Computed values

When BiSiAsO5 (space group P-1) is calculated with DFT (r2SCAN), the net spin moment is 0.00 μB per atom. When PtAg16Ca7Te16 (space group C2/m) is calculated with HSEsol, the net spin moment is 0.00 μB per atom.